C15 ZrZn<sub>2</sub> was studied in DFT-PBE, where its lowest zone-center optical phonon frequency (negative if imaginary) equals 95.72 cm^-1.

Within DFT-PBE, GaVC2 in P63mc is found to have a lowest zone-center optical phonon frequency (negative if imaginary) of 81.09 cm^-1.

Within MACE-MPA-0+D3(BJ) (machine-learned potential), ordered Hf<sub>0.5</sub>Zr<sub>0.5</sub>GeO<sub>4</sub> in I-4 is found to have a lowest zone-center optical phonon frequency (negative if imaginary) of 147.5 cm^-1.

Within DFT-PBEsol, ordered TiSi<sub>0.5</sub>Ge<sub>0.5</sub> in Pmmm is found to have a lowest zone-center optical phonon frequency (negative if imaginary) of 90.32 cm^-1.

Within PET-OMat-S (machine-learned potential), ordered NiGa<sub>0.25</sub>Al<sub>0.75</sub> in P4/mmm is found to have a lowest zone-center optical phonon frequency (negative if imaginary) of 113.1 cm^-1.

quartz (silicon dioxide) in P3<sub>1</sub>21 ((0001) biaxial strain, ε<sub>∥</sub> = +2%, ε<sub>⊥</sub> = 0) was studied in non-SCC DFTB (tight binding), where its lowest zone-center optical phonon frequency (negative if imaginary) equals 96.89 cm^-1.

YScAlN<sub>3</sub> in Cm was studied in PET-OMAD-S (machine-learned potential), where its lowest zone-center optical phonon frequency (negative if imaginary) equals 101.1 cm^-1.

CdSCl in P2<sub>1</sub>/m was studied in PET-OMat-S+D3(BJ) (machine-learned potential), where its lowest zone-center optical phonon frequency (negative if imaginary) equals 53.53 cm^-1.

Sc2BN3 in Immm was studied in DFT-PBEsol, where its lowest zone-center optical phonon frequency (negative if imaginary) equals -559.1 cm^-1.

ordered Sn<sub>0.75</sub>Ge<sub>0.25</sub> in P-4m2 (-2.4% biaxial strain parallel to (001)) was studied in PW91, where its lowest zone-center optical phonon frequency (negative if imaginary) equals 40.26 cm^-1.

Within DFT-PBE, ordered Mg<sub>0.5</sub>Cd<sub>0.5</sub>S<sub>0.5</sub>Te<sub>0.5</sub> in R3m ((11-20) biaxial strain, ε<sub>∥</sub> = +1%, ε<sub>⊥</sub> = 0) is found to have a lowest zone-center optical phonon frequency (negative if imaginary) of 54.76 cm^-1.

Within PBE+D3(BJ), ordered W<sub>0.5</sub>Mo<sub>0.5</sub>S<sub>1.5</sub>Te<sub>0.5</sub> in P3m1 (-3% biaxial strain parallel to (0001)) is found to have a lowest zone-center optical phonon frequency (negative if imaginary) of 37.04 cm^-1.

ordered Ge<sub>0.625</sub>Si<sub>0.375</sub> in P3m1 (+1% biaxial strain parallel to (0001)) was studied in PET-MAD-S 1.6 (machine-learned potential), where its lowest zone-center optical phonon frequency (negative if imaginary) equals 58.32 cm^-1.

Within DFT-PBE, TaSi<sub>5</sub>C<sub>6</sub> in P3m1 is found to have a lowest zone-center optical phonon frequency (negative if imaginary) of 29.34 cm^-1.

Within PET-OMat-S (machine-learned potential), GaAl<sub>2</sub>BN<sub>4</sub> in Pm is found to have a lowest zone-center optical phonon frequency (negative if imaginary) of -89.39 cm^-1.

Within DFT (r2SCAN), YCoGa<sub>5</sub> in P4/mmm is found to have a lowest zone-center optical phonon frequency (negative if imaginary) of 87.73 cm^-1.